compound & space group & case & method & remark & result \\
\hline
diamond cubic Si & Fd$\bar{3}$m, cubic & Ni$_\text{i}$-Se$_\text{Si}$, net spin 1 μB at charge +1 and 0 μB at charge 0 & r²SCAN & such barriers missed their lab check, and real ones can be far lower & E$_b$ (Marcus), electron capture, q = +1 0.52 eV; non-radiative hole-capture barrier by Marcus theory, starting from charge state 0 1.41 eV \\
beta-Ga2O3 & C2/m & C on O's site next to a vacancy of O, on the O site with 4 Ga neighbours at a mean 2.01 Å and the O site with 3 Ga neighbours at a mean 1.87 Å, net spin 0 μB at charge +2 and 1 μB at charge +1, in a metastable form at charge +1 & HISS & one charge is never the lowest (negative U); one vibration describes it poorly; the host also self-traps holes; from an extrapolated curve; such barriers missed their lab check, and real ones can be far lower & non-radiative hole-capture barrier by Marcus theory, starting from charge state +1 0.52 eV \\
α-quartz SiO2 & P3221 & Zr on Si's site next to a vacancy of O, net spin 0 μB at charge +2 and 1 μB at charge +1, in a metastable form at charge +1 & r²SCAN & it has rearranged away from the named sites; one charge is never the lowest (negative U); an unsure charge correction; other motions may carry the capture; one vibration describes it poorly; such barriers missed their lab check, and real ones can be far lower & E$_b$ (Marcus), electron capture, q = +2 0.31 eV \\
4H-SiC & - & Zn$_\text{Si}$, on the hexagonal site of Si, net spin 2 μB at charge 0 and 1 μB at charge -1, in a metastable form at charge 0 and -1 & r²SCAN & the spin is unsure; such barriers missed their lab check, and real ones can be far lower & non-radiative hole-capture barrier by Marcus theory, starting from charge state -1 0.10 eV \\